Computed values

amorphous mixed oxide of indium, gallium and zinc in the atomic proportions 2:3:1, O atom (bonded to 1 In and 2 Ga; 3.78 Å from the defect) at interstitial H (charge -1; as H on metal; nearest metals Ga at 1.7 Å, In at 1.9 Å, Ga at 2.8 Å, Ga at 3.0 Å and Ga at 3.0 Å)
functional: HSE06 on r2SCAN geometries
remark: such values missed their lab check; a learned potential made the glass; usually not the lowest form at this charge
quadrupole coupling C_Q of ¹⁷O: 4.93 MHz

sapphire (Al2O3), substitutional platinum impurity at the aluminum site (PtAl), charge 0, spin 1/2, about C1 symmetry, nucleus: O with 3 Al at 1.81 to 1.96 Å and 1 Pt at 2.19 Å, 2.19 Å from the atom with the most spin
functional: r2SCAN on HSE06 geometries
remark: in a test radical the isotropic part was over 25% off the all-electron value
isotropic ¹⁷O hyperfine coupling a: -103 MHz
axial ¹⁷O hyperfine coupling b (A∥ = a + 2b): -27.3 MHz

c-BN, carbon-oxygen pair (CB–ON), charge +1, spin 1/2, about C3v symmetry, nucleus: B with 1 O at 1.53 Å and 3 N at 1.53 to 1.55 Å, 2.91 Å from the atom with the most spin, mean of 3 alike
functional: r2SCAN on HSE06 geometries
quadrupole coupling eQVzz/h of ¹¹B: 1.36 MHz
net spin on the atom (in its Voronoi cell): 0.001 electrons

Q³ α-cristobalite SiO2(101) surface (4.9 SiOH nm⁻²), loss peak (mostly the O-H stretch of weakly hydrogen-bonded OH bonded to Si; the lower in wavenumber of 2 such) in the infrared difference spectrum (after less before, reacting groups only, field normal to the surface, 20 cm-1 line width) of the step O-H* + HfBr4 → O-HfBr3* + HBr, slab model with a cell area of 1.6 nm²
functional: r2SCAN+rVV10
remark: such values missed their lab check in r2SCAN+rVV10; the product may have lower forms
harmonic wavenumber: 3696 cm-1